Calculated properties

Compound & Case & Method & Result \\
\hline
Ru(C6H6)···NH3 precursor complex on the gas-phase oxidative-addition pathway to RuH(C6H6)(NH2) & triplet state & ωB97X-D3(BJ) & total Hirshfeld charge on the first reactant's atoms -0.19 e; net spin population on the first reactant's atoms 1.93 \\
reactant complex of the gas-phase reaction Mo(CO)5 + cyclo[NHSiH2NHSiH2] → MoH(cyclo[NSiH2NHSiH2])(CO)5 & singlet; second reactant: a molecular model of a silazane ring of two Si; surface modeled: silicon nitride & ωB97X-D3(BJ) & total Hirshfeld charge on the first reactant's atoms -0.15 e \\